Computed values

Q: What does DFT-PBEsol give for fcc iridium?
A: The electron-phonon resistivity at 300 K is 4.3 μΩ·cm.
In experiments on it, the resistivity is 5.3 μΩ cm (fcc, 273 K).

Task: estimate the DFT-PBEsol result for C54 titanium disilicide.
Answer: electron-phonon resistivity at 300 K 10.9 μΩ·cm
As measured, TiSi2 (Fddd) has a resistivity of 16.9 μΩ cm (bulk material, depends strongly on preparation).

Task: estimate the DFT-r2SCAN result for C15 ZrMo2 (Fd-3m).
Answer: electron-phonon resistivity at 300 K 13.1 μΩ·cm

Q: What does DFT-r2SCAN give for tetragonal HfZrGeSi (P4/mmm)?
A: The electron-phonon resistivity at 300 K is 33.1 μΩ·cm.